DFT results

Compound & Symmetry & System & Theory & Remark & Mean outward shift of the defect site's first shell of neighbours [Å] & Largest shift of a host atom [Å] \\
\hline
Hf$_{3}$RhCo$_{2}$Al$_{3}$ & P31m, trigonal & neutral Hf vacancy, 27 atoms/cell & DFT (r2SCAN) & - & -0.029 & 0.432 \\
Hf6ZrCN6 & R3m & neutral N vacancy (site 3 of 6), 56-atom cell & DFT (r2SCAN) & - & 0.022 & 0.036 \\
Pt$_{4}$Sn & C2/c, monoclinic & neutral Pt vacancy (11-fold site), 30 atoms/cell & DFT (r2SCAN) & - & -0.050 & 0.180 \\
ordered ScGa$_{2.5}$Al$_{0.5}$ & Pbam, orthorhombic & neutral Ga antisite on the Al site, 32 atoms/cell & DFT (r2SCAN) & - & 0.008 & 0.030 \\
SrCaPt & F$\bar{4}$3m, cubic & neutral Ca antisite on the Sr site, 48 atoms/cell & DFT (r2SCAN) & - & -0.068 & 0.068 \\
Zr4NbC5 & R-3m & neutral C vacancy (site 2 of 3), 30-atom cell & DFT (r2SCAN) & - & 0.108 & 0.108 \\
CaAu$_{10}$Cu$_{2}$ & P$\bar{1}$, triclinic & neutral Au vacancy (12-fold site), 26 atoms/cell & DFT (r2SCAN) & - & -0.061 & 0.284 \\
Sr2CoNbO6 & Fm-3m & neutral Co-on-Nb antisite, 40-atom cell & DFT (r2SCAN) & - & 0.001 & 0.115 \\
ZnGaBi & F$\bar{4}$3m, cubic & neutral Bi antisite on the Ga site, 24 atoms/cell & DFT (r2SCAN) & - & 0.094 & 0.094 \\
ordered In$_{0.6}$Ga$_{0.4}$N & Imm2, orthorhombic & neutral In vacancy (site 1 of 2), 30 atoms/cell & hybrid DFT (HSE06) & - & 0.193 & 0.354 \\
Ga$_{6}$PAs$_{5}$ & P$\bar{4}$m2, tetragonal & neutral Ga antisite on the As site (site 3 of 3), 24 atoms/cell & DFT-PBEsol & - & 0.005 & 0.045 \\
ordered Cd$_{0.5}$Zn$_{0.5}$S$_{0.625}$Te$_{0.375}$ & P3m1, trigonal & neutral S vacancy (site 1 of 5), 48 atoms/cell & hybrid DFT (HSE06) & - & -0.339 & 0.628 \\
In$_{4}$Ga$_{2}$Se$_{5}$S & P3m1, trigonal & neutral S antisite on the Se site (site 2 of 5), 36 atoms/cell & r2SCAN+D3(BJ) & - & -0.042 & 0.043 \\
Sr2CuO2Cl & R-3m & neutral Cl vacancy, 24-atom cell & DFT (r2SCAN) & - & -0.002 & 0.005 \\
YPd$_{7}$ & Fm$\bar{3}$m, cubic & neutral Pd vacancy (next to 10 Pd and 2 Y), 32 atoms/cell & DFT (r2SCAN) & - & -0.041 & 0.197 \\
NaUO4 & R-3m & neutral O vacancy (4-fold site), 24-atom cell & DFT-PBEsol & - & 0.217 & 0.658 \\
Fe$_{2}$Pd$_{9}$Ni & P4/mmm, tetragonal & neutral Ni vacancy, 48 atoms/cell & DFT (r2SCAN) & - & -0.001 & 0.050 \\
Sc$_{5}$Si$_{2}$Sb & Fmmm, orthorhombic & neutral Sb vacancy, 32 atoms/cell & DFT (r2SCAN) & - & -0.002 & 0.031 \\
Y$_{3}$Fe$_{8}$Ni & R$\bar{3}$m, rhombohedral & neutral Y vacancy (16-fold site), 36 atoms/cell & DFT-PBEsol & - & -0.028 & 0.391 \\
Cd$_{3}$Se$_{2}$Te & I$\bar{4}$m2, tetragonal & neutral Te antisite on the Se site, 30 atoms/cell & hybrid DFT (HSE06) & - & 0.136 & 0.150 \\
GaAl$_{6}$P$_{3}$As$_{4}$ & Imm2, orthorhombic & neutral Ga antisite on the As site (site 4 of 4), 28 atoms/cell & DFT (r2SCAN) & - & 0.063 & 0.116 \\
ordered CuIn$_{0.5}$Ga$_{0.5}$O$_{2}$ & P$\bar{3}$m1, trigonal & neutral Cu vacancy, 32 atoms/cell & DFT (r2SCAN) & - & 0.063 & 0.082 \\
Al4PAsSb2 & I-4 & neutral Al vacancy, 40-atom cell & DFT (r2SCAN) & - & -0.216 & 0.517 \\
Hf$_{2}$MoFe$_{3}$ & R$\bar{3}$m, rhombohedral & neutral Hf antisite on the Fe site, 24 atoms/cell & DFT (r2SCAN) & not the ground state & 0.071 & 0.093 \\